- F diffusion along the coincidence interface of Rh(111) with Si-terminated 3C-SiC(111), 4:3 supercell match, relative rotation 30°, with the strain (0.7% and 0.7%) applied to SiC: PBEsol (remark: the same calculation in r2SCAN missed its lab check; an idealized interface) excess energy of F on a substitutional site over the most favorable F configuration there 0.00 eV, relative energy of the substitutional F–vacancy pair on Rh sites, referenced to the most stable F state there 0.46 eV, E(F_i) − E(most stable F state there) 1.37 eV
- the reaction iPr-amd* → CH3CH(CH3)NCCH3* + CH3CH(CH3)N* on Co/Si-terminated CoSi2(110), iPr-amd: N,N'-diisopropylacetamidinate: optB88-vdW//rev-vdW-DF2 (remark: not checked against measurements) reaction energy relative to isolated adsorbed species, without coadsorbate interactions -1.13 eV
- niobium at the (10-13)[1-210] symmetric tilt grain boundary in hcp ruthenium, solute coverage of one atom per 0.67 nm²: r2SCAN (remark: this method missed its lab check) lowest segregation energy, referenced to a substitutional site in bulk Ru (negative values favour segregation) -0.59 eV
- Ga–N bond cleavage in Ga(OH)2(H2O)-NHGa(OH)2(H2O) (a cluster model of GaN) by H2PO4⁻ in aqueous solution, 3 extra explicit H2O, [etchant] = 1 M, incoming ligand coordinates to the metal first: r²SCAN-D4/SMD//B3LYP-D4 (remark: this method missed its lab check; includes the metal's uptake of water; the metal may hold too few waters; forms with a further bridge, which can be much lower, were left out) first transition-state free energy referenced to the reactants at infinite separation (gallium–oxygen bond formation, 25 °C) -15.4 kJ/mol
- wurtzite CdS (No. 186), substitutional Br impurity at the S site: HSE06 + a hydrogenic model with r²SCAN's band mass (remark: this method missed its lab check) ε(+1/0) − Ev 2.20 eV, Ec − ε(+1/0) 0.03 eV [measured: CdS (P63mc): defect level below the conduction band = 0.03 eV (for Br, donor, S site), defect level below the conduction band = 32.5 meV, or 0.0325 eV (for Br, donor)]
- monoclinic Ga2O3, pair made of a substitutional Ti impurity at the Ga site and a substitutional Al impurity at the Ga site, charge 0, spin 1/2, on the Ga site with 6 O at a mean 2.00 Å and the Ga site with 6 O at a mean 2.00 Å, about C1 symmetry, nucleus: Ga with 6 O at 1.93 to 2.08 Å, 3.08 Å from the atom with the most spin: PBEsol on HSE06 geometries ⁶⁹Ga quadrupole coupling constant 7.58 MHz, net spin within the atom's Voronoi cell 0.015 electrons
- β-Si3N4(0001) covered with NH2 (6.0 nm⁻²) and NH (6.0 nm⁻²), band of the wag of NH2 bonded to Hf and Si (mixed with the twist of NH2 bonded to Hf and Si; the higher in wavenumber of 2 such; one mode per cell) at the reacting site before the step N-H* + N-Hf(NH2)3* → (N)2Hf(NH2)2* + NH3 (earlier: HfCl4 binds at N-H and loses Cl as HCl, then NH3 replaces the grafted group's Cl with NH2, releasing HCl (three times)), computational cell 1.5 nm² in area: rev-vdW-DF2 (remark: such values missed their lab check in r2SCAN+rVV10) vibrational frequency in the harmonic approximation 949 cm-1
- HfO2 (Pca21), Ti on Hf's site next to Zr on Hf's site, charge -2, spin 1, about C1 symmetry, nucleus: O with 3 Hf at 2.11 to 2.17 Å and 1 Ti at 2.19 Å, 2.19 Å from the atom with the most spin: r²SCAN on HSE06 geometries (remark: the electron may be partly the host's own) CQ(¹⁷O) -1.34 MHz, net spin within the atom's Voronoi cell 0.030 electrons